Computed values

DFT-r2SCAN gives tetragonal Hf₂Zr₃Ge₅ (#139) a V/N of 20.2 Å³/atom.